First-principles data

Ta3W (Cmcm) by DFT-LDA => D(E) averaged from about 0.2 eV below to about 0.2 eV above EF 1.023 states/eV per atom
blue gold (AuIn2) by DFT (r2SCAN) => unit cell dimension a 6.579 angstrom, mass density 9.952 g/cm³, average nearest-neighbor distance 2.849 angstrom, average distance between Au and its 8 nearest neighbours 2.849 angstrom [observed: a = 6.5 Å (C1 (fluorite or antifluorite type)), density 10.3 g/cm³]